SnSeS (I2₁2₁2₁, No. 24) by r2SCAN+rVV10 (remark: doubtful: it relaxed to a cell whose proportions differ from the given one's by over 8%) -> energy relative to the composition-weighted average of SnSe₂ and SnS₂ in their I-42d forms 2.826 meV/atom